Computed values

Task: estimate the DFT-PBEsol result for orthorhombic LiCa5Zn5Sn (space group Imm2).
Answer: atomic volume 22.6 Å³ per atom